DFT results

Crystal; Space group; Method; ΔHf [eV atom⁻¹]
In3Au2CuSn6; P-3m1; PET-OMat-S (machine-learned potential); -0.03